First-principles data

| crystal | symmetry | case | functional | remark | result |
|---|---|---|---|---|---|
| (1 1 0) melilite-type Ca2ZnSi2O7 surface | - | terminated by a half-occupied layer of Zn, with 2 O beneath, from the bulk band edges | hybrid DFT (HSE06) | - | ionization energy 7.30 eV |
| (1 0 0) rock-salt gallium telluride surface | Fm-3m, cubic | GaTe-terminated, with GaTe beneath | DFT (r2SCAN) | - | vacuum work function 4.69 eV |
| tetragonal AGGS | I-4, tetragonal | point defect Ga_Ge, in the growth that favours it most | r²SCAN with HSE06 band edges | further charges may be stable | defect formation energy of the +1 charge state for EF at the valence band edge 1.29 eV; defect formation energy of the 0 charge state for EF at the valence band edge 0.98 eV; defect formation energy of the -1 charge state for EF at the valence band edge 1.61 eV |
| PtHg2 | P4/mmm | (100) surface, ending in half a plane of Hg over PtHg | DFT (r2SCAN) | - | surface energy σ 0.64 J/m^2 |